With transition-state theory on ωB97M-V//r2SCAN+rVV10, we obtain for W(CO)6 adsorbed on amorphous Si$_3$N$_4$ with 4.3 NH$_2$ and 4.3 NH per 100 Å² of surface (1.16 nm² cell, gas at 10 Pa) (remark: not checked against measurements; one patch of a glass that a learned potential made; the slab has a lower form) a log10 of the equilibrium fractional coverage by the intact molecule, ignoring reactions (250 °C) of -7.8.
Calculations on (cyclopentadienyl)tris(dimethylamido)hafnium adsorbed on a full inhibitor layer of 1-hexyne (bound by BuCCH → C6H9* + ½ H2; 5.4 per nm²), less one molecule per cell, on W (110), bare (1.48 nm² cell, gas at 10 Pa) with transition-state theory on rev-vdW-DF2//r2SCAN+rVV10 (remark: not checked against measurements; with estimated vibrations) yield a log10 of the equilibrium fractional coverage by the intact molecule, ignoring reactions (250 °C) of -11.2.
With transition-state theory on rev-vdW-DF2//r2SCAN+rVV10, we obtain for MoCl5 adsorbed on a full inhibitor layer of pyridine (bound by pyridine → C5H4N* + ½ H2; 4.6 per nm²) on bare Mo(110) (1.54 nm² cell, gas at 10 Pa) (remark: not checked against measurements; each molecule is taken to wait as the bound ion; the adsorbed precursor is ionized, so this holds only at about one per cell; with estimated vibrations) a log10 of the equilibrium fractional coverage by the intact molecule, ignoring reactions (400 °C) of 0.0.
With transition-state theory on ωB97M-V//r2SCAN+rVV10, we obtain for tricarbonyl(trimethylenemethane)ruthenium adsorbed on amorphous Ta$_2$O$_5$ surface with an OH density of 4.7 nm⁻² (1.27 nm² cell, gas at 10 Pa) (remark: not checked against measurements; one patch of a glass that a learned potential made; the slab has a lower form) a log10 of the equilibrium fractional coverage by the intact molecule, ignoring reactions (250 °C) of -4.4.
Calculations on MoCl5 adsorbed on a full inhibitor layer of CF3COOH (bound by CF3COOH + OH* → C2O2F3* + H2O; 3.6 per nm²) on amorphous Al$_2$O$_3$ surface with an OH density of 7.2 nm⁻² (1.11 nm² cell, gas at 10 Pa) with transition-state theory on HSE06-D3(BJ)//r2SCAN+rVV10 (remark: not checked against measurements; one patch of a glass that a learned potential made; the slab has a lower form; with estimated vibrations) yield a log10 of the equilibrium fractional coverage by the intact molecule, ignoring reactions (400 °C) of -10.4.
With transition-state theory on ωB97M-V//r2SCAN+rVV10, we obtain for tetrakis(dimethylamido)hafnium adsorbed on a full inhibitor layer of butyltrihydroxysilane (bound by Si(nBu)(OH)3 + H* → SiC4H11O2* + H2O; 2.8 per nm²), less one molecule per cell, on amorphous SiO$_2$ surface with an OH density of 4.1 nm⁻² (1.45 nm² cell, gas at 10 Pa) (remark: not checked against measurements; a better pose may have been missed; one patch of a glass that a learned potential made; the slab has a lower form; with estimated vibrations) a log10 of the equilibrium fractional coverage by the intact molecule, ignoring reactions (250 °C) of -7.2.
With transition-state theory on rev-vdW-DF2//r2SCAN+rVV10, we obtain for (1-ethyl-1,4-cyclohexadiene)(ethylbenzene)ruthenium adsorbed on a full inhibitor layer of trimethoxy(propyl)silane (bound by Si(nPr)(OMe)3 → SiC5H13O2* + CH3O*; 1.7 per nm²), less one molecule per cell, on bare TiN(100) surface (1.78 nm² cell, gas at 10 Pa) (remark: not checked against measurements; with estimated vibrations) a log10 of the equilibrium fractional coverage by the intact molecule, ignoring reactions (250 °C) of -7.0.
Calculations on tetrakis(dimethylamido)hafnium adsorbed on a full inhibitor layer of (dimethylamino)trimethylsilane (bound by SiMe3(NMe2) + H* → SiC3H9* + C2H7N; 2.5 per nm²), less one molecule per cell, on amorphous-like RuO$_2$ layer on Ru(0001) with 3.8 surface OH per nm² (modelling Ru's native oxide) (1.57 nm² cell, gas at 10 Pa) with transition-state theory on r2SCAN+rVV10 (remark: not checked against measurements; one patch of a glass that a learned potential made; with estimated vibrations) yield a log10 of the equilibrium fractional coverage by the intact molecule, ignoring reactions (250 °C) of -5.9.
Calculations on TaCl5 adsorbed on bare Ru(0001) (1.01 nm² cell, gas at 10 Pa) with transition-state theory on optB88-vdW//r2SCAN+rVV10 (remark: not checked against measurements) yield a log10 of the equilibrium fractional coverage by the intact molecule, ignoring reactions (250 °C) of 0.0.
With transition-state theory on rev-vdW-DF2//r2SCAN+rVV10, we obtain for HfCl4 adsorbed on a full inhibitor layer of aniline (bound by aniline → C6H6N* + ½ H2; 3.9 per nm²), less one molecule per cell, on Cu (100), bare (1.01 nm² cell, gas at 10 Pa) (remark: not checked against measurements; the inhibitors move aside, over an unknown barrier; with estimated vibrations) a log10 of the equilibrium fractional coverage by the intact molecule, ignoring reactions (250 °C) of 0.0.
Calculations on tricarbonyl(trimethylenemethane)ruthenium adsorbed on a full inhibitor layer of butanethiol (bound by BuSH + OH* → C4H9S* + H2O; 3.3 per nm²) on amorphous HfO$_2$ surface with an OH density of 6.7 nm⁻² (1.19 nm² cell, gas at 10 Pa) with transition-state theory on HSE06-D3(BJ)//r2SCAN+rVV10 (remark: not checked against measurements; one patch of a glass that a learned potential made; with estimated vibrations) yield a log10 of the equilibrium fractional coverage by the intact molecule, ignoring reactions (250 °C) of -7.7.